DFT results

SnIr2S3 (space group P21) / r2SCAN+rVV10 / shear modulus G 89 GPa / Young modulus 227 GPa
erbium bismuthide (space group No. 225) / PBEsol / Hubbard-I f-to-conduction-band excitation energy 6.0 eV